{"compound": "Cd2Zn4S3Te3", "space_group": "P3m1", "method": "DFT-LDA", "calculated gap between filled and empty levels [eV]": 0.000}